ordered Hf0.5Zr0.5O2 (space group Pc), aluminum–scandium defect pair (Al_Hf–Sc_Hf), polar orthorhombic phase, Hf and Zr in alternate (001) planes, charge -1, spin 1/2, about C1 symmetry, nucleus: O with 1 Sc at 2.04 Å, 1 Zr at 2.11 Å and 1 Hf at 2.16 Å, 2.81 Å from the atom with the most spin
functional: r2SCAN on HSE06 geometries
remark: this charge is never the stable one
¹⁷O nuclear quadrupole coupling e²Qq/h: 1.35 MHz
integrated spin magnetization in the atom's Voronoi volume: 0.044 electrons

GaAs (F-43m) with Sn on 6.25% of the As sites (1.4×10²¹ cm⁻³), periodic array of neutral dopants, at the undoped r2SCAN lattice, no spin-orbit coupling
functional: TASK on r2SCAN geometries
remark: not checked against measurements
position of the L conduction-band minimum relative to E_c before doping: 0.340 eV
L-valley energy shift with respect to the CB edge due to doping: -0.034 eV

polar orthorhombic (Pca21) HfO2 with Sc on 12.5% of the cation sites and compensating vacancies on 3.12% of the O sites, clamped to the polar phase's (001) plane at -2% biaxial strain, in its own lowest orientation, one quasi-random Hf28Sc4O62 cell
functional: r2SCAN+rVV10
remark: not checked against measurements
energy above the polar Pca2_1 film: -24.9 meV per formula unit

underdense amorphous InGaZnO4 of density 5.53 g/cm³, hydroxyl's O at interstitial H (charge +1)
functional: r2SCAN ΔSCF
remark: a learned potential made the glass; some sites aren't minima in HSE06; some sites include a lasting rearrangement of the glass
1σ width of the O 1s core-level shift (CLS) distribution for 37 sites: 0.44 eV

monoclinic HfO2, Tc at the Hf position, charge -2, spin 1/2, about C1 symmetry, nucleus: O with 3 Hf at 2.10 to 2.19 Å and 1 Tc at 2.33 Å, 2.33 Å from the atom with the most spin
functional: PBEsol on HSE06 geometries
¹⁷O isotropic hyperfine coupling constant: -9.74 MHz
anisotropic ¹⁷O hyperfine coupling constant b (A∥ = a + 2b): -1.84 MHz
¹⁷O nuclear quadrupole coupling e²Qq/h: -1.24 MHz
integrated spin magnetization in the atom's Voronoi volume: 0.012 electrons

amorphous InGaO_x (In/Ga = 1/1), O atom (bonded to 1 In and 2 Ga; 2.65 Å from the defect) at interstitial H (charge -1; as a hydroxyl; nearest metals Ga at 2.3 Å, Ga at 2.6 Å, In at 2.6 Å, In at 2.9 Å and Ga at 3.1 Å)
functional: HSE06 on r2SCAN geometries
remark: such values missed their lab check; a learned potential made the glass; metals trap two of the electrons, and in HSE06 such forms are almost never as stable as charge +1; includes a lasting rearrangement of the glass
C_Q (e²qQ/h) of ¹⁷O: 5.20 MHz

Si2Cl6* → SiCl2SiCl3* + Cl* over Si-terminated tetragonal MoSi2(112) in the presence of 3.2 N(CH3)2 per nm², 1.24 nm² cell
functional: harmonic transition-state theory on optB88-vdW//rev-vdW-DF2
remark: the same calculation in rev-vdW-DF2 missed its lab check on clean surfaces' barriers; the barrier may be too low, as DFT didn't follow the whole path; may be too fast, as any rise to the separated fragments isn't counted
log10 of the forward rate constant in s⁻¹ at 200 °C: 4.3
log10 of the forward rate constant in s⁻¹ at 300 °C: 5.8
log10 of the forward rate constant in s⁻¹ at 400 °C: 6.9
log10 γ (reaction probability per gas-phase collision with the surface, no blocking by the layer, 300 °C): -4.4

HI adsorbed on Ni/Si-terminated NiSi(111) precovered with 13.0 O per nm², 1.16 nm² cell
functional: rev-vdW-DF2
remark: the surface itself rearranges; the layer rearranges into a lower form than its reference; the layer has a lower arrangement that the search missed; may include a further rebuilding of the surface
net atoms-in-molecules (AIM) charge of the adsorbate: 0.18 e
ΔΦ_ads: -0.53 eV
highest-frequency harmonic mode of the adsorbate: 2149 cm⁻¹